DFT results

| Formula | Symmetry | Theory | Result |
|---|---|---|---|
| HfV2O6 | C2/m | r2SCAN+U | net magnetic moment μ 0.00 μB per atom |
| InV2O5 | Cmcm | HSE06 | calculated energy gap 0.00 eV |